OFR2 gives PtGaGe (platinum gallium germanide) (space group #216) a calculated band gap of 0.0 eV.

PBEsol+D3(BJ) predicts that AlGa<sub>3</sub>P<sub>3</sub>Sb (space group #156) has a calculated band gap of 0.0 eV.

vdW-DF3-opt1 gives CaO2 (space group Immm) a calculated band gap of 1.9 eV.

DFT (PBEsol) predicts that Cd<sub>2</sub>HgZn<sub>2</sub>Se<sub>5</sub> (cadmium mercury zinc selenide) (space group #160) (remark: doubtful: the gap is so narrow that the bands may be crossed or inverted) has a calculated band gap of 0.1 eV.

DFT (r2SCAN) predicts that Cd<sub>2</sub>SrO<sub>3</sub> (cadmium strontium oxide) (space group #164) has a calculated band gap of 1.4 eV.

hybrid DFT (HSE06) gives Cd<sub>2</sub>HgZn<sub>3</sub>S<sub>6</sub> (cadmium mercury zinc sulfide) (space group #156) (+1% biaxial strain in the (10-10) plane) a calculated band gap of 1.8 eV.

DFT-LDA gives CsRbV<sub>2</sub>N<sub>4</sub> (cesium rubidium vanadium nitride) (space group #216) (-1% uniaxial strain along [110]) a calculated band gap of 0.5 eV.

hybrid DFT (HSE06) gives magnesium cyanamide (space group #166) a calculated band gap of 5.1 eV.

HSEsol gives ordered Si<sub>0.5</sub>Sn<sub>0.25</sub>Ge<sub>0.25</sub> (space group #9) (+1% uniaxial strain along [001]) a calculated band gap of 0.9 eV.

hybrid DFT (HSE06) predicts that pyrite-type SiN<sub>2</sub> has a calculated band gap of 6.8 eV.

MN15-L predicts that Fr2K6Te3Se (space group Fmm2) has a calculated band gap of 1.1 eV.

evGW0@r2SCAN gives Rb<sub>2</sub>AuAgSe<sub>2</sub> (rubidium gold silver selenide) (space group #12) a calculated band gap of 2.8 eV.

hybrid DFT (HSE06) predicts that TaMoN2 (space group P321) has a calculated band gap of 0.0 eV.

DFT (PBEsol) predicts that Hg2Zn3S2Te3 (space group R3m) (+0.5% biaxial strain in the (10-10) plane) has a calculated band gap of 0.0 eV.

HSE12 gives LaPtSbO<sub>6</sub> (space group #149) (-1.6% biaxial strain in the (0001) plane) a calculated band gap of 4.8 eV.

PBEsol+SOC predicts that Ge<sub>5</sub>Si (space group #156) (+1.6% uniaxial strain along [0001]) (remark: doubtful: the gap is so narrow that the bands may be crossed or inverted) has a calculated band gap of 0.1 eV.